{"formula": "YNiRh", "sg": "P-6m2", "case": "using the YNiCu cell parameters", "xc": "HISS", "mean density of states in a window of roughly ±0.2 eV centred on EF [states/eV per atom]": 0.117, "largest on-site spin moment [μ_B]": 0.090}
{"formula": "W4Cu", "sg": "I4/mmm", "xc": "BEEF-vdW", "mean density of states in a window of roughly ±0.2 eV centred on EF [states/eV per atom]": 0.871}
{"formula": "In2Al3As3P2", "sg": "R3m", "case": "-1% (0001) biaxial strain", "xc": "r²SCAN", "strain component in the direction normal to (0001) [%]": 0.534}
{"formula": "TaRhNiAu", "sg": "I-4m2", "xc": "GGA-PBEsol", "remark": "without LO-TO splitting", "highest phonon wavenumber at q = 0 (without LO–TO splitting) [cm-1]": 202}